Computed values

Crystal	Space group	System	Method	Remark	Net moment [μB/atom]	measured
C4H10Br2CuN10	P-1	at 4 GPa	r2SCAN+rVV10	-	0.04	-
Ru-Ni-Pt-Ga compound RuNiPtGa	F$\bar{4}$3m	using the RuNiPtAl cell parameters	SOGGA	-	0.00	-
potassium nickel gallium fluoride KNiGaF$_{6}$	P312	↑↑↓ spin order	hybrid DFT (HSE06)	-	0.07	-
Zr-Ni compound ZrNi$_{8}$	I4/mmm	spin-polarized, FM	DFT (r2SCAN)	-	0.36	-
Ti-Fe-Co compound Ti$_{2}$FeCo$_{2}$	Immm	uniaxially strained by -2% along [001]	DFT-PBEsol	-	0.24	-
Y2FeAu	P4/mmm	+1.5% biaxial strain in the (001) plane, other dimensions held	hybrid DFT (HSE06)	doubtful	0.54	-
iron rhodium oxide FeRhO$_{4}$	Imm2	-	DFT-PBEsol	-	0.00	-
Mn-Ag-Ga compound Mn$_{2}$Ag$_{5}$Ga	Pbam	-	r2SCAN+rVV10	not the ground state	1.05	-
CoAl2SO8	Cmmm	+1.6% biaxial strain in the (001) plane, other dimensions held	DFT-PBEsol	-	0.08	-
vanadium tungsten oxide VW$_{3}$O$_{8}$	Immm	-	hybrid DFT (HSE06)	-	0.08	-
cobalt boride Co$_{3}$B	I$\bar{4}$2m	-	hybrid DFT (HSE06)	-	1.24	Co3B (Fe3C type, Pnma): saturation moment per atom 0.84 μB (bulk magnetic measurements)
Cr-Ru compound Cr$_{2}$Ru	P$\bar{3}$m1	-	DFT-PBEsol	doubtful	0.43	-
erbium palladium arsenide ErPdAs$_{2}$	P4/nmm	using the UPdAs$_{2}$ cell parameters	DFT-PBEsol	-	0.63	-
Mn-Ni-Pt-Pd compound Mn$_{2}$Ni$_{4}$PtPd	Pmmm	-	hybrid DFT (HSE06)	doubtful: it relaxed to a cell whose proportions differ from the given one's by over 8%	1.50	-
V-Fe compound VFe$_{8}$	I4/mmm	ε$_{biax}$ = -1.5% in the (001) plane	DFT (r2SCAN)	doubtful	1.92	-
VBSbO	P4/nmm	using the VBAsO cell parameters	DFT (r2SCAN)	-	0.65	-
CaMnCl4	P2/m	-	DFT-PBEsol	-	0.83	-
calcium ruthenium iron oxide Ca$_{3}$RuFe$_{2}$O$_{9}$	P4/mmm	using the Sr$_{3}$RuFe$_{2}$O$_{9}$ cell parameters	vdW-DF-cx	-	0.49	-
plutonium iodide PuI$_{3}$	-	freestanding sheet	HSE12	-	1.25	-
vanadium molybdenum sulfide V$_{2}$MoS$_{6}$	P$\bar{1}$	-	r2SCAN+rVV10	-	0.18	-
SrCrFeP2	I-4m2	-	DFT-PBEsol	-	0.47	-
nickel manganese antimonide Ni$_{2}$MnSb	Pm$\bar{3}$m	-	DFT-PBEsol	-	1.05	Ni2MnSb (L21, Fm-3m): saturation moment per atom 0.88 μB (spontaneous magnetisation at 4.2 or 5 K)
yttrium cobalt gallium sulfide Y$_{3}$CoGaS$_{7}$	P6$_{3}$	AFM stacking of FM (0001) layers	DFT (r2SCAN)	-	0.08	-
CoTi2Cu2	P-3m1	-	DFT-PBEsol	-	0.07	-
Sc-Rh-Co compound Sc$_{3}$RhCo$_{2}$	I4/mmm	P = 1.5 GPa	DFT-PBEsol	-	0.03	-
tetragonal FeIrPt6	I4/mmm, no. 139	+2% (001) biaxial strain	rMS-RPBEl	-	0.57	-
barium iron platinum oxide Ba$_{2}$FePtO$_{6}$	Fm$\bar{3}$m	ε$_{biax}$ = -0.8% in the (110) plane	OFR2	-	0.57	-
Mn-Ag-Sn compound MnAg$_{2}$Sn	Fm$\bar{3}$m	-	OFR2	-	1.05	-
Ru-Co-Au compound Ru$_{6}$CoAu	Pm$\bar{3}$	-	DFT (r2SCAN)	doubtful	0.28	-
Cr-Pt-Ag compound CrPt$_{2}$Ag	P4/mmm	-	PBEsol+SOC	-	0.00	-
ruthenium cobalt silicide RuCoSi	P4/nmm	ε$_{biax}$ = -3% in the (001) plane	DFT-PBEsol	-	0.21	-
Co-Pt-Sn compound CoPt$_{6}$Sn	P4/mmm	ε$_{biax}$ = +1% in the (001) plane	DFT-PBEsol	-	0.44	-